DFT results

When P substituting for S (next to 4 Cd) in BeCd4S5 [I-4] (1 in 15) is calculated with DSH, the calculated largest Eg near the Fermi energy is 1.685 eV, the calculated HOMO-LUMO gap is 0.679 eV, the total spin moment per cell is 1 Bohr magnetons and the maximum local spin moment is 0.273 Bohr magnetons.
When WInO4 [P21/c] is calculated with DFT-HSE06, the electronic DOS in a window of about ±0.4 eV centered on the Fermi energy is 0.316 states/eV per atom.
We ran DFT (LDA) on a (100) film of ScNiC2 (about 8 Å thick, with Cu for the outermost Ni) and found that its electronic DOS in a window of about ±0.2 eV centered on the Fermi energy is 0.596 states/eV per atom and its maximum local spin moment is 0.000 Bohr magnetons.
When N_{O} in Y3ScO [R-3m, rhombohedral] (1-in-7 replacement) is calculated with DFT-HSE06, the ΔE_sub is 2.60 eV.
We ran rev-vdW-DF2 on Cu2VSe3S [Cm, monoclinic] and found that its mean atomic volume is 22.3 Å3/atom.
When the (001) surface of ScGe2 [Cmcm] (3.8 Å film) is calculated with BEEF-vdW, the electronic DOS in a window of about ±0.2 eV centered on the Fermi energy is 0.230 states/eV per atom.
When neutral Sc_{Ga} in Sc6Ga2O [Fm-3m, cubic] (36 atoms/cell) is calculated with DFT-PBEsol, the electronic DOS in a window of about ±0.4 eV centered on the Fermi energy is 0.941 states/eV per atom.
We ran MACE-MPA-0+D3(BJ) (machine-learned potential) on RuInI6 [C2, monoclinic] and found that its K0 is 13 GPa.
When Pb_{Al} (next to 6 Al and 6 Nb) in Nb3Al5 [P4/mmm, tetragonal] (1-in-20 replacement) is calculated with DFT-r2SCAN, the a-axis lattice constant is 3.979 Å, the cell length c is 8.364 Å, the average distance from the dopant site to its 12 nearest neighbors is 2.936 Å and the atomic volume change ΔΩ/Ω0 is 1.834 %.
When Fe2Pd8Pt [C2/m] is calculated with PBEsol+DMFT, the long-time d-shell moment in the paramagnet (maximum over sites) is 3.031 Bohr magnetons and the largest instantaneous d-shell magnetic moment is 3.134 Bohr magnetons.
When Mg2HfPt3 [P-3m1] is calculated with r2SCAN+D3(BJ)-ATM, the electronic DOS in a window of about ±0.4 eV centered on the Fermi energy is 0.441 states/eV per atom.
When ScHfIrCo [F-43m] is calculated with DFT-PBEsol, the θD from elastic constants is 311.4 K.
We ran DFT-r2SCAN on ordered Si0.75Ge0.25O2 [P-4, tetragonal] and found that its E_onset (α = 10 μm⁻¹) is 7.208 eV, its R(589 nm) is 4.170 %, its real part of the complex refractive index at 589 nm is 1.513, its imaginary part of the refractive index at 589 nm is 0.000, its real part of the complex refractive index at 193 nm is 1.714 and its imaginary part of the refractive index at 193 nm is 0.016.
We ran DFT-r2SCAN on a LiCdInSe3(010) slab [Cm, monoclinic] (6.3 Å slab) and found that its CBM depth below vacuum is 3.97 eV.
We ran DFT-HSE06 on the (100) surface of CsSnSe3 [P-1] (11.8 Å film) and found that its calculated min. direct gap is 2.240 eV.
We ran DFT-r2SCAN on a Sc4AgCu2Ga(10-10) slab [R-3m, rhombohedral] (5.4 Å slab) and found that its vacuum work function is 3.53 eV.
When neutral Se_{i} in Zn6S4SeTe [Cm, monoclinic] (36-atom simulation cell, with respect to the elemental phases) is calculated with DFT (LDA) (remark: doubtful: it includes the strain energy of another functional's geometry), the energy of formation is 1.72 eV.
When a thin (111)-oriented layer of Rb2ZrBr6 (film thickness ~12 Å, plane indexed on the ordered lattice, Cs replacing the outermost Rb atoms) is calculated with DFT-HSE06, the calculated band gap is 3.95 eV.
We ran DFT-PBEsol on a Hf2Ni3CuAl2(11-20) slab [P3m1, trigonal] (10.2 Å slab) and found that its vacuum work function is 4.49 eV.
We ran DFT-PBEsol on HfNb2P [Cmcm] and found that its softest optical mode frequency at q = 0 (negative if unstable) is 96.99 cm^-1.
When Ni_{Zn} (14-fold site) in LaPd4Zn8 [C2/m, monoclinic] (1-in-16 replacement) is calculated with DFT-r2SCAN, the electronic DOS in a window of about ±0.4 eV centered on the Fermi energy is 0.424 states/eV per atom.
When InAl4N4Sb [I-4, tetragonal] is calculated with PET-MAD-S 1.6 (machine-learned potential), the mean atomic volume is 14.0 Å3/atom.
When a TiPt2Cu(110) slab [P4/mmm, tetragonal] (11.4 Å slab) is calculated with r2SCAN+SOC, the surface energy per unit area is 1.53 J/m^2.
When a neutral Sr vacancy in Sr2ZrTiO6 [C2/m] (30-atom cell, from the pure elements) is calculated with r2SCAN+rVV10 (remark: doubtful: it includes the strain energy of another functional's geometry), the energy of formation is 9.88 eV.